DFT results

compound & system & theory & remark & built-in voltage (top electron barrier minus bottom, at zero displacement field) [V] \\
\hline
IrO₂/o-Hf₀.₅Zr₀.₅O₂/IrO₂ stack in short circuit ((001)-oriented Pca2_1 film, O-terminated (100) electrodes) & 8 cation planes thick, ordered alloy, rutile IrO2 strained to fit the film, abrupt single-domain model, polarization counted from cubic fluorite, with 1/2 O removed and 1/2 F added for each outermost cation at its top interface & r2SCAN+rVV10 & not checked against measurements; an electrode reconstructed; such voltages were far off in lab checks, mostly with the wrong sign & -0.42 \\